Simulation summary

At the ωB97M-V/C-PCM//B3LYP-D4 level, Si-N bond scission by aqueous HCl in Si(OH)3-NHSiH3 (a model cluster for Si3N4) (associative mechanism, 3 additional explicit waters, preformed etchant complex at 1 mol/L) (remark: this method missed its lab check; the change with temperature is unreliable; ωB97M-V's Si-N barriers are far below those from measured etch rates) shows a log₁₀(k_TST/s⁻¹) per bond (80 °C, [preassociated etchant] = 1 M) of 5.3. According to r²SCAN, an O atom (bonded to 2 Ga and 1 Zn; 2.66 Å from the defect) at an O vacancy holding one H (charge +1; as H on metal; the missing O was bonded to 2 In, 1 Ga and 1 Zn; nearest metals In at 2.1 Å, In at 2.2 Å, Ga at 2.2 Å, Zn at 2.6 Å and Zn at 3.6 Å) in amorphous mixed oxide of indium, gallium and zinc in the atomic proportions 1:3:2 (remark: not checked against measurements; a learned potential made the glass; without the cell's charged background, about 0.2 eV higher per unit of positive charge; with the core hole its sign may differ) has an initial-state O 1s core-level binding energy shift relative to the O average in the defect-free film of 0.05 eV and an initial-state O 1s core-level shift (CLS) from the same atom's binding energy in the pristine structure of 0.37 eV. According to transition-state theory on PBE0-D3(BJ) on r²SCAN+rVV10 geometries, one triplet O2 molecule in Si36F8O68 model of FSG (SiOF) containing 7 atom % F (remark: not checked against measurements; the glass is a bond-switching model; the search can miss sites where the gas takes an electron or reacts; uncertain by an order of magnitude or more; a real film may be far more permeable; in some cells the top is approximate, as no saddle converged) has a base-10 logarithm of the dilute-gas permeability P in mol/(m s Pa) at 25 °C, median across 5 cells of -24.0, a base-10 logarithm of the dilute-gas permeability P in mol/(m s Pa) at 200 °C, median across 5 cells of -20.7, a base-10 logarithm of the dilute-gas permeability P in mol/(m s Pa) at 400 °C, median across 5 cells of -18.9 and a base-10 logarithm of the dilute-gas permeability P in mol/(m s Pa) at 900 °C, median across 5 cells of -17.0. According to GGA-PBEsol, polar orthorhombic (Pca21) HfO2 with Ce on 25% of the cation sites (0 GPa, Hf24Ce8O64 quasirandom supercell, single configuration) has a mean static relative permittivity at constant strain of 28.6, a static dielectric constant for E ∥ a (long axis), clamped cell of 24.4, a κ along b (static, fixed strain) of 29.3 and a clamped static relative permittivity along the polar axis c of 32.1. At the r²SCAN ΔSCF level, an O atom (neighbours Ga at 1.78 Å (which has 4 O), Zn at 2.02 Å (4 O), In at 2.18 Å (5 O); 2.22 Å from the defect) at an O vacancy (charge +2; the missing O was bonded to 2 In and 1 Ga; nearest metals In at 2.5 Å, In at 2.6 Å, Ga at 2.6 Å, Ga at 3.2 Å and Zn at 3.2 Å) in InGaZnO4 (amorphous, quench rate = 3 K/ps) (remark: not checked against measurements; a learned potential made the glass; without the cell's charged background, about 0.2 eV higher per unit of positive charge) shows an O 1s chemical shift in binding energy, referenced to the average of all O sites in the defect-free film of -0.37 eV. According to r²SCAN, an α-In2Se3-type monolayer of Ga2S3 (at +1% biaxial strain, in a form that is polar, but stacked as AbBaC, on the polar form's lattice) (remark: not checked against measurements) has an energy relative to the polar phase of 4.19 meV per 5-atom cell. According to optB88-vdW//rev-vdW-DF2, the reaction CCHCHCHCC* + O* → CCCHCHCC* + OH* on Mo(321) (remark: not checked against measurements) has an energy change of the surface reaction, each species adsorbed on its own of 0.61 eV. At the r²SCAN+rVV10 level, Al/Nb co-substituted HfO2 (monoclinic, P21/c) with cation fractions of 6.25% and 6.25%, respectively (+2% biaxial strain relative to the polar phase's (001) plane, lowest-energy orientation for this phase, one Hf28Al2Nb2O64 SQS cell) (remark: not checked against measurements) shows a mean static relative permittivity at constant strain of 18.4, an εzz(0) at fixed strain, z along the film normal, long and twofold axes perpendicular to z of 20.9, an average high-frequency dielectric constant ε∞ of 4.62, an ε_min^S (static, smallest principal value) of 15.4, a middle principal static relative permittivity at fixed strain of 18.9 and a largest eigenvalue of the static dielectric tensor at fixed strain of 21.0. At the rev-vdW-DF2 level, the saddle-point configuration for an inward H hop at the Si-terminated IrSi(011) surface (axes b < a < c, the most weakly bound atom of an adsorbed layer of 10.2 H atoms/nm² (8 per cell), with the others left on the surface, between its most stable site up to 2.15 Å deep and that 2.15 to 4.3 Å deep) (remark: a whole plane shifted sideways, so it may depend on the slab's size) shows a ν⊥(H) (lower of two modes perpendicular to the path, fixed host) of 1281 1/cm and a ν⊥(H) (higher of two modes perpendicular to the path, fixed host) of 1805 1/cm. According to GGA-PBEsol, the fcc Ir(111) / 4 atomic planes of fcc Al(111) / fcc Ir(111) junction (listed from the bottom up, strained by up to 2.5%, close-packed rows parallel, the two leads twinned) (remark: the same calculation in r2SCAN missed its lab check; an idealized interface; a layer is distorted or partly rebuilt) has an adhesion energy of the Al/upper Ir interface of 5.17 J m-2. According to HSE, a-In-Zn-O (In:Zn = 1:2) containing an F_i defect (fluoride site at q = -1, F–Zn bond lengths 1.98, 2.10 and 2.24 Å, EF at the CBM, referenced to ½F2) (remark: a learned potential made the glass; not checked against measurements; one site in one model; includes a lasting rearrangement of the glass) has a defect formation energy, q = -1 of -2.55 eV. At the ωB97M-V//ωB97X-D3(BJ) level, gaseous Pd (name: palladium atom) (remark: not checked against measurements) shows an IE_ad of 8.28 eV.